DFT results

RPBE on r2SCAN geometries predicts that Ti-site Co in cubic titanium(III) nitride (space group Fm-3m) (remark: not checked against measurements) has a solution energy (against bulk Co and bulk Ti) of 3.88 eV.
rev-vdW-DF2 on r2SCAN+rVV10 geometries predicts that one H2O molecule in amorphous phase of Ta3N5 (lowest-energy site in one cell, centered 2.25 Å from the nearest atom of the pristine glass, shortest contact H–N 1.71 Å) (remark: not checked against measurements; a learned potential made the glass; for the intact gas, which may also react with the glass) has a solution energy (from the free gas, negative if bound) of -0.28 eV.
PBEsol on r2SCAN geometries predicts that a Pt interstitial in tetragonal TiAlN2 (space group I4_1/amd) (chemically ordered alloy) (remark: not checked against measurements) has a solution energy (against bulk Pt) of 9.42 eV.
PBEsol on r2SCAN geometries predicts that a Mo interstitial in orthorhombic nickel monosilicide (space group Pnma) (remark: not checked against measurements; it pushes an atom of Ni off its site) has a solution energy (against bulk Mo) of 2.19 eV.
r²SCAN gives Cl trapped at a vacancy of Al in tetragonal titanium trialuminide (space group I4/mmm) (most favorable of the nonequivalent Al sites, Cl surrounded by 4 Ti and 8 Al, counting the cost of creating the vacancy, Cl supplied by HCl with H2 evolution, Al chemical potential from its elemental phase) (remark: not checked against measurements) a solution energy (without zero-point energy) of 2.28 eV and a solution energy (with zero-point energy) of 2.27 eV.
r2SCAN on r2SCAN+rVV10 geometries gives one N2 molecule in hydrogenated amorphous silicon-carbon alloy (a-SiC:H) with 42 at.% H (model composition Si40C44H60) (lowest-energy site in one cell, centered 2.46 Å from the nearest atom of the pristine glass, shortest contact N–H 2.40 Å) (remark: not checked against measurements; the glass is a bond-switching model) a solution energy (from the free gas, negative if bound) of 0.07 eV.
r²SCAN predicts that a Co interstitial in hexagonal tungsten monocarbide (space group P-6m2) (remark: not checked against measurements) has a solution energy (against bulk Co) of 5.76 eV.
HSE06 on r2SCAN geometries gives one excess Ru atom in methyl-terminated silicate glass (SiCOH) having 2 methyl groups per 3 Si atoms (net charge -1, Fermi energy at midgap, cell average over ground-state sites) (remark: not checked against measurements; the glass is a bond-switching model) a solution energy (against a free Ru atom) of 0.60 eV.
r2SCAN+rVV10 gives one Cl2 molecule in porous organosilicate glass (SiCOH) with a CH3:Si ratio of 2:3 (Si27C18O45H54 model) (lowest-energy site in one cell, centered 3.02 Å from the nearest atom of the pristine glass, shortest contact Cl–O 2.69 Å) (remark: not checked against measurements; the glass is a bond-switching model; for the intact gas, which may also react with the glass) a solution energy (from the free gas, negative if bound) of -0.46 eV and a zero-point correction to the solution energy of 0.02 eV.
PBEsol on rescaled r2SCAN geometries gives F trapped at a vacancy of N in hexagonal tantalum(III) nitride (space group P-6m2) (F adjacent to 6 Ta and 8 N, including the cost of creating the vacancy, HF as F source with H2 as by-product, elemental reservoir for the removed N) (remark: not checked against measurements) a solution energy (without zero-point energy) of 5.81 eV and a solution energy (with zero-point energy from r2SCAN) of 5.76 eV.
PBE0-D3(BJ) on r2SCAN+rVV10 geometries predicts that one HF molecule in amorphous hydrogenated silicon with 10 at.% hydrogen content (simulated as H12Si108) (lowest-energy site in one cell, centered 2.64 Å from the nearest atom of the pristine glass, shortest contact H–Si 2.40 Å) (remark: not checked against measurements; a learned potential made the glass; for the intact gas, which may also react with the glass) has a solution energy (from the free gas, negative if bound) of -0.31 eV.
r²SCAN predicts that F trapped at a vacancy of N in trigonal tantalum heminitride (space group P-31m) (most favorable of the nonequivalent N sites, F surrounded by 4 Ta and 2 N, counting the cost of creating the vacancy, F supplied by HF with H2 evolution, N chemical potential from its elemental phase) (remark: not checked against measurements) has a solution energy (without zero-point energy) of 4.83 eV and a solution energy (with zero-point energy) of 4.80 eV.